Relaxed structures from a DFT study of Be on Ga's site in Ga3AlAs4 (P-43m)

They can include metastable forms and reference structures, such as a clean host or a free molecule. Learned potentials proposed many of the starting structures, and made any amorphous part.

A periodic cell (Al6As24BeGa17, charge -1), relaxed in r2SCAN with forces of up to 0.20 eV/Å left:
48
Lattice="-5.6712 -5.6712 5.6712 -5.6712 5.6712 5.6712 -5.6712 0 -11.3425" pbc="T T T"
As -7.08 -1.406 -9.928
Ga -8.458 0.035 -8.472
As -6.974 1.514 -7.189
As -9.909 -1.402 -7.084
Al -5.703 0.034 -5.703
Ga -8.458 2.8 -5.709
Al -11.307 -5.637 -5.638
Ga -8.551 -2.871 -5.635
Al -11.356 -0.037 -5.63
As -7.1 -1.405 -4.273
As -9.91 1.417 -4.266
As -10.036 -4.156 -4.153
As -12.647 -1.513 -4.158
Ga -5.684 -2.834 -2.853
Ga -14.125 -0.046 -2.859
Be -11.341 -2.828 -2.835
Ga -8.555 -0.045 -2.814
Ga -2.834 0.01 -2.836
Ga -11.34 2.829 -2.836
Ga -5.682 2.84 -2.836
As -10.034 -1.51 -1.512
As -7.103 -4.253 -1.422
As -15.58 -1.404 -1.398
As -4.256 -1.418 -1.419
As -12.769 1.416 -1.405
As -7.101 1.399 -1.423
As -9.929 4.266 -1.414
Ga -8.554 -2.806 -0.045
Al -11.326 -0.036 -0.039
Al -5.668 0.009 0.008
Ga -8.509 2.834 -0.005
As -9.931 -4.251 1.409
As -12.772 -1.403 1.414
As -7.094 -1.426 1.402
As -9.931 1.402 1.403
As -4.234 1.419 1.423
As -7.082 4.252 1.421
Ga -5.656 -2.832 2.836
Ga -14.224 0.036 2.799
Ga -8.504 -0.003 2.835
Ga -5.653 2.837 2.854
As -7.078 -4.252 4.263
As -9.915 -1.424 4.27
As -7.077 1.402 4.269
Ga -8.456 -2.806 5.714
Al -11.342 0.008 5.666
Ga -8.501 2.834 5.676
As -9.908 1.399 7.095

A periodic cell (Al12As48BeGa35, charge -1), relaxed in r2SCAN:
96
Lattice="5.6712 11.3425 5.6712 5.6712 5.6712 -11.3425 -5.6712 11.3425 -5.6712" pbc="T T T"
Al 0.022 17.047 -16.978
As 1.318 18.516 -15.512
Ga 2.834 11.341 -14.174
Ga 0.003 14.188 -14.175
Ga 2.791 17.055 -14.209
As 4.259 12.749 -12.751
As 1.419 15.606 -12.757
As 4.242 18.429 -12.761
As 4.24 24.084 -12.76
Al -0.024 17.045 -11.38
Ga 2.791 19.87 -11.383
Ga 2.881 8.53 -11.303
Al 0.007 11.343 -11.343
Al 5.643 11.306 -11.308
Ga 2.83 14.175 -11.344
Al 5.667 22.684 -11.338
As 1.429 12.742 -9.917
As 7.084 12.743 -9.923
As -1.409 15.606 -9.938
As 4.256 15.596 -9.926
As 1.412 18.427 -9.935
As 4.243 21.258 -9.94
As 4.351 9.835 -9.841
Ga 2.882 5.711 -8.478
Ga 0.013 8.506 -8.507
Be 5.672 8.502 -8.507
Ga -2.833 11.335 -8.5
Ga 2.88 11.293 -8.533
Ga 8.462 11.296 -8.475
Ga -0.004 14.171 -8.511
Ga 5.671 14.167 -8.506
Ga 2.831 17.016 -8.513
Ga 8.509 17.014 -8.503
Ga 5.673 19.856 -8.505
Ga 2.841 22.683 -8.512
As 4.353 7.173 -7.175
As 6.991 9.834 -7.173
As 1.428 9.924 -7.086
As 4.256 12.745 -7.088
As -1.428 12.761 -7.075
As 1.411 15.597 -7.088
As 7.087 15.594 -7.086
As 4.255 18.429 -7.087
As 9.927 18.426 -7.081
As 1.413 21.267 -7.092
As 7.101 21.261 -7.073
As 4.256 24.102 -7.088
Ga 2.834 2.838 -5.67
Al 0.008 5.667 -5.671
Ga -2.83 8.51 -5.669
Ga 2.878 8.474 -5.714
Al 0 11.333 -5.676
Al 5.698 11.306 -5.708
Ga 2.837 14.17 -5.679
Ga 8.514 14.177 -5.665
Al -0.011 17.006 -5.665
Al 5.68 17.018 -5.667
Ga 2.832 19.849 -5.671
Ga -2.879 14.144 -5.632
As 1.431 7.09 -4.267
As 4.258 9.925 -4.27
As 7.086 12.746 -4.265
As 1.416 12.756 -4.256
As -1.433 15.594 -4.253
As 4.256 15.596 -4.259
As 9.928 15.605 -4.254
As 1.412 18.427 -4.252
As 7.102 18.43 -4.253
As 4.259 21.265 -4.256
As -1.427 9.938 -4.245
Ga 0.002 2.834 -2.823
Ga 2.83 5.66 -2.834
Ga 0.001 8.502 -2.839
Ga 5.666 8.503 -2.846
Ga 2.842 11.333 -2.843
Ga -0.012 14.173 -2.839
Ga 5.681 14.178 -2.841
Ga 2.838 17.01 -2.832
Ga -0.005 19.842 -2.821
As 1.414 4.253 -1.402
As 4.251 7.085 -1.416
As 1.416 9.924 -1.415
As 4.258 12.758 -1.419
As 1.41 15.594 -1.417
As 7.102 15.607 -1.426
As 4.26 18.428 -1.416
As 1.408 21.276 -1.401
Ga 2.829 8.496 0.009
Al -0.008 11.346 -0.006
Al 5.673 11.34 0.002
Ga 2.838 14.179 0
As 4.256 9.922 1.419
As 1.415 12.759 1.416
As 7.088 12.756 1.421
As 4.258 15.596 1.419
As 1.417 18.432 1.418

A periodic cell (Al6As24BeGa17, charge -1), relaxed in HSE06 with forces of up to 0.12 eV/Å left:
48
Lattice="-5.6712 -5.6712 5.6712 -5.6712 5.6712 5.6712 -5.6712 0 -11.3425" pbc="T T T"
As -7.08 -1.406 -9.928
Ga -8.458 0.035 -8.472
As -6.974 1.514 -7.189
As -9.909 -1.402 -7.084
Al -5.703 0.034 -5.703
Ga -8.458 2.8 -5.709
Al -11.307 -5.637 -5.638
Ga -8.551 -2.871 -5.635
Al -11.356 -0.037 -5.63
As -7.1 -1.405 -4.273
As -9.91 1.417 -4.266
As -10.036 -4.156 -4.153
As -12.647 -1.513 -4.158
Ga -5.684 -2.834 -2.853
Ga -14.125 -0.046 -2.859
Be -11.341 -2.828 -2.835
Ga -8.555 -0.045 -2.814
Ga -2.834 0.01 -2.836
Ga -11.34 2.829 -2.836
Ga -5.682 2.84 -2.836
As -10.034 -1.51 -1.512
As -7.103 -4.253 -1.422
As -15.58 -1.404 -1.398
As -4.256 -1.418 -1.419
As -12.769 1.416 -1.405
As -7.101 1.399 -1.423
As -9.929 4.266 -1.414
Ga -8.554 -2.806 -0.045
Al -11.326 -0.036 -0.039
Al -5.668 0.009 0.008
Ga -8.509 2.834 -0.005
As -9.931 -4.251 1.409
As -12.772 -1.403 1.414
As -7.094 -1.426 1.402
As -9.931 1.402 1.403
As -4.234 1.419 1.423
As -7.082 4.252 1.421
Ga -5.656 -2.832 2.836
Ga -14.224 0.036 2.799
Ga -8.504 -0.003 2.835
Ga -5.653 2.837 2.854
As -7.078 -4.252 4.263
As -9.915 -1.424 4.27
As -7.077 1.402 4.269
Ga -8.456 -2.806 5.714
Al -11.342 0.008 5.666
Ga -8.501 2.834 5.676
As -9.908 1.399 7.095

A periodic cell (Al6As24BeGa17, net moment 1 μB), relaxed in HSE06 with forces of up to 0.13 eV/Å left:
48
Lattice="-5.6712 -5.6712 5.6712 -5.6712 5.6712 5.6712 -5.6712 0 -11.3425" pbc="T T T"
As -7.08 -1.404 -9.928
Ga -8.455 0.025 -8.472
As -6.974 1.52 -7.19
As -9.909 -1.396 -7.084
Al -5.703 0.028 -5.703
Ga -8.457 2.793 -5.709
Al -11.307 -5.643 -5.637
Ga -8.552 -2.878 -5.636
Al -11.354 -0.038 -5.631
As -7.103 -1.398 -4.274
As -9.91 1.423 -4.265
As -10.036 -4.149 -4.151
As -12.643 -1.505 -4.155
Ga -14.125 -0.051 -2.858
Be -11.341 -2.839 -2.835
Ga -8.555 -0.05 -2.815
Ga -2.835 0.003 -2.836
Ga -11.339 2.825 -2.836
Ga -5.683 2.834 -2.836
As -10.038 -1.503 -1.515
As -7.105 -4.247 -1.425
As -15.578 -1.397 -1.396
As -4.257 -1.414 -1.419
As -12.77 1.424 -1.407
As -7.102 1.404 -1.423
As -9.929 4.269 -1.414
Ga -8.553 -2.813 -0.045
Al -11.327 -0.037 -0.038
Al -5.666 0.004 0.008
Ga -8.507 2.829 -0.004
As -9.932 -4.244 1.408
As -12.772 -1.396 1.414
As -7.095 -1.42 1.401
As -9.93 1.409 1.404
As -4.232 1.425 1.426
As -7.082 4.257 1.421
Ga -5.655 -2.837 2.836
Ga -14.226 0.026 2.799
Ga -8.504 -0.009 2.835
Ga -11.357 2.832 2.815
Ga -5.652 2.832 2.856
As -7.077 -4.246 4.263
As -9.914 -1.418 4.271
As -7.078 1.408 4.269
Ga -8.457 -2.813 5.713
Al -11.344 0.003 5.666
Ga -8.502 2.829 5.673
As -9.907 1.405 7.095

A periodic cell (Al6As24BeGa17, charge -1), relaxed in DD-RSH-CAM:
48
Lattice="-5.6712 -5.6712 5.6712 -5.6712 5.6712 5.6712 -5.6712 0 -11.3425" pbc="T T T"
As -7.076 -1.402 -9.933
Ga -8.458 0.034 -8.472
As -6.969 1.51 -7.186
As -9.913 -1.397 -7.079
Al -5.704 0.035 -5.702
Ga -8.458 2.8 -5.71
Al -11.307 -5.636 -5.637
Ga -8.551 -2.872 -5.636
Al -11.356 -0.035 -5.63
As -7.096 -1.401 -4.277
As -9.914 1.413 -4.27
As -4.263 1.416 -4.266
As -10.04 -4.16 -4.156
As -12.643 -1.509 -4.163
Ga -5.684 -2.834 -2.853
Ga -14.125 -0.047 -2.859
Be -11.34 -2.828 -2.835
Ga -8.555 -0.046 -2.814
Ga -2.834 0.009 -2.836
Ga -11.34 2.829 -2.836
Ga -5.682 2.84 -2.837
As -10.039 -1.506 -1.506
As -7.098 -4.258 -1.419
As -15.584 -1.399 -1.393
As -4.261 -1.413 -1.413
As -12.765 1.412 -1.402
As -7.097 1.395 -1.419
As -9.934 4.271 -1.409
Ga -8.554 -2.807 -0.046
Al -11.326 -0.035 -0.038
Al -5.668 0.01 0.009
Ga -8.509 2.834 -0.006
As -12.768 -1.399 1.409
As -7.09 -1.422 1.397
As -9.935 1.398 1.4
As -4.238 1.415 1.419
As -7.078 4.256 1.416
Ga -5.656 -2.832 2.836
Ga -14.224 0.035 2.799
Ga -8.504 -0.004 2.835
Ga -5.653 2.837 2.853
As -7.074 -4.256 4.266
As -9.919 -1.419 4.275
As -7.073 1.398 4.273
Ga -8.457 -2.807 5.713
Al -11.343 0.009 5.666
Ga -8.501 2.833 5.675
As -9.912 1.395 7.092

A periodic cell (Al6As24BeGa17, net moment 1 μB), relaxed in DD-RSH-CAM:
48
Lattice="-5.6712 -5.6712 5.6712 -5.6712 5.6712 5.6712 -5.6712 0 -11.3425" pbc="T T T"
As -7.075 -1.4 -9.933
Ga -8.455 0.023 -8.472
As -6.97 1.516 -7.187
As -9.914 -1.391 -7.078
Al -5.703 0.029 -5.703
Ga -8.457 2.792 -5.709
Al -11.308 -5.642 -5.636
Ga -8.552 -2.879 -5.637
Al -11.355 -0.037 -5.631
As -7.098 -1.394 -4.278
As -9.913 1.419 -4.269
As -10.039 -4.153 -4.155
As -12.639 -1.501 -4.159
Ga -14.125 -0.052 -2.858
Be -11.34 -2.839 -2.835
Ga -8.556 -0.051 -2.815
Ga -2.835 0.001 -2.836
Ga -11.339 2.825 -2.836
Ga -5.683 2.834 -2.837
As -10.043 -1.498 -1.509
As -7.101 -4.251 -1.421
As -15.583 -1.393 -1.391
As -4.262 -1.409 -1.413
As -12.766 1.419 -1.403
As -7.097 1.4 -1.42
As -9.934 4.274 -1.408
Ga -8.553 -2.814 -0.045
Al -11.328 -0.036 -0.037
Al -5.667 0.006 0.009
Ga -8.507 2.829 -0.004
As -9.935 -4.249 1.405
As -12.767 -1.392 1.409
As -7.091 -1.416 1.396
As -9.934 1.405 1.4
As -4.236 1.421 1.423
As -7.078 4.261 1.417
Ga -5.654 -2.837 2.836
Ga -14.226 0.025 2.798
Ga -8.504 -0.01 2.835
Ga -11.357 2.832 2.815
Ga -5.652 2.832 2.856
As -7.073 -4.25 4.266
As -9.919 -1.414 4.276
As -7.073 1.404 4.272
Ga -8.457 -2.814 5.712
Al -11.344 0.004 5.667
Ga -8.502 2.828 5.673
As -9.911 1.401 7.091
